First-principles data

We ran r2SCANh on Ba8CuZn7As8F8 (I-4m2) and found that its theoretical energy gap is 0.00 eV.
When a neutral N monovacancy in Zr$_5$Y$_3$N$_8$ (R$\bar{3}$m, No. 166) (N-rich) is calculated with r2SCAN, the defect formation energy is 4.00 eV.
We ran r2SCAN on YWN2 (Pnma) and found that its average volume per atom is 12.0 Å^3/atom.
When the (210) facet of Mo$_{24}$W$_7$Ge (Fm$\bar{3}$m, No. 225) is calculated with r2SCAN, the γ$_{surf}$ is 3.35 J/m^2.
When YCoGa (Pnma) is calculated with PBEsol, the rigidity modulus is 47 GPa and the E is 123 GPa.
When the (101) facet of ZrSb$_2$ (Pnma, No. 62) is calculated with r2SCAN, the E$_{vac}$ − E$_F$ is 4.13 eV.
When Ga$_2$Si$_2$O$_7$ (C2/m, No. 12) is calculated with r2SCAN, the optical dielectric constant calculated with r2SCAN is 3.22.
We ran r2SCAN on the (130) facet of Ti$_3$SiN (Cmcm, No. 63) and found that its E$_{vac}$ − E$_F$ is 4.05 eV.
When the (001) facet of SbTeSe$_4$ (P2/m, No. 10) is calculated with r2SCAN+D4, the γ$_{surf}$ is 0.15 J/m^2.
When Nb5Re (Cmmm) is calculated with r2SCAN, the theoretical density is 10.40 g/cc, the decomposition energy ΔE$_d$ (compound minus competing phases) is 22 meV/atom, the E$_{coh}$ per atom is 6.76 eV atom⁻¹ and the total density of states (TDOS) at E$_F$ is 0.87 per eV per atom.
We ran a learned potential, on slabs that it relaxed and DFT didn't on AsTe (Fm-3m) and found that its area-weighted surface energy of the Wulff shape (MLIP-relaxed slabs, no DFT relaxation) is 0.378 J/m^2, its area fraction of the dominant facet family in the Wulff shape (MLIP-relaxed slabs, no DFT relaxation) is 69 %, its flatness of the Wulff construction from slabs optimized with a machine-learned interatomic potential and not with DFT is 1, its elongation of the equilibrium crystal shape from slabs relaxed with a machine-learned potential rather than DFT is 1 and its Wulff shape sphericity (MLIP-relaxed slabs, no DFT relaxation) is 0.96.
When the (001) facet of SnCu$_2$BaS$_4$ (I222, No. 23) is calculated with r2SCAN, the γ$_{surf}$ is 0.30 J/m^2.
When Zr$_8$C$_4$O (P$\bar{4}$m2, No. 115) is calculated with r2SCAN, the theoretical density is 6.40 g/cc, the decomposition energy ΔE$_d$ (compound minus competing phases) is 72 meV/atom, the E$_{coh}$ per atom is 7.13 eV atom⁻¹ and the total density of states (TDOS) at E$_F$ is 0.42 per eV per atom.
When the (110) facet of Ru$_2$TaSc (Fm$\bar{3}$m, No. 225) is calculated with r2SCAN, the E$_{vac}$ − E$_F$ is 4.27 eV.
When CaTe$_2$O$_5$ (P2$_1$/c, No. 14) is calculated with r2SCAN, the hole polaron level above the VBM is 1.91 eV and the stabilisation energy of the self-trapped hole relative to the delocalised hole is 0.779 eV.
We ran r2SCAN on the (110) facet of Ga$_6$Pd (Cmcm, No. 63) and found that its γ$_{surf}$ is 0.50 J/m^2.
When Sc$_6$TeSe$_5$ (C2/m, No. 12) is calculated with r2SCAN, the magnetization M is 0.00 μB per atom.
We ran HSE06 on Li2V2Si5O13 (P-1) and found that its theoretical energy gap is 3.53 eV.
We ran r2SCAN+rVV10 on LaAsP4 (P21/m) and found that its B$_0$ is 60 GPa.
We ran rev-vdW-DF2 on SnSe$_3$ (Cmcm, No. 63) and found that its E$_f$ is -0.16 eV atom⁻¹.
When Sn5Te6 (R-3m) is calculated with HSE06, the average volume per atom is 32.4 Å^3/atom.
We ran r2SCAN on YZr26O54 (Fm-3m) and found that its average volume per atom is 11.1 Å^3/atom.
When SnCaSr (Pnma, No. 62) (start: r²SCAN) is calculated with GW (G₀W₀@r2SCAN), the theoretical energy gap is 0.84 eV.
We ran r2SCAN+rVV10 on LaTh2As3 (Immm) and found that its theoretical density is 8.30 g/cc, its decomposition energy ΔE$_d$ (compound minus competing phases) is 3 meV/atom, its E$_{coh}$ per atom is 6.05 eV atom⁻¹ and its total density of states (TDOS) at E$_F$ is 0.48 per eV per atom.